Calculated properties

gas-phase conversion of Pt(CH3)(OH)(CO)2 to Pt(OH)2(CO)2 via protonolysis by H2O with release of CH4
functional: PW6B95-D3(BJ)//ωB97X-D3(BJ)
remark: the same calculation in ωB97M-V missed its lab check on transition metals' reaction enthalpies
reaction enthalpy ΔHr (298 K): 0.8 kJ mol⁻¹

metathesis reaction MoH2Cl3 + AlH3 → MoH3Cl2 + AlH2Cl in the gas phase
functional: PBE0-D3(BJ)//ωB97X-D3(BJ)
remark: not checked against measurements
reaction enthalpy ΔHr (298 K): -59.8 kJ mol⁻¹

gas-phase protolysis Al(CH3CH(CH3)O)(CH3)2 + CH3C(O)OH → Al(CH3CH(CH3)O)(CH3C(O)O)(CH3) + CH4
functional: ωB97M-V//ωB97X-D3(BJ)
reaction enthalpy ΔHr (298 K): -212.5 kJ mol⁻¹
reaction Gibbs free energy (T = 100 °C, p = 1 bar): -190.2 kJ mol⁻¹
reaction Gibbs free energy (T = 200 °C, p = 1 bar): -184.3 kJ mol⁻¹
reaction Gibbs free energy (T = 300 °C, p = 1 bar): -178.4 kJ mol⁻¹
reaction Gibbs free energy (T = 400 °C, p = 1 bar): -172.4 kJ mol⁻¹

the gas-phase abstraction Mo(PhMe)2 + OH → Mo(cyclo[C(CH2)CHCHCHCHCH])(PhMe) + H2O
functional: PW6B95-D3(BJ)//ωB97X-D3(BJ)
remark: the same calculation in ωB97M-V missed its lab check on transition metals' reaction enthalpies
reaction enthalpy ΔHr (298 K): -115.3 kJ mol⁻¹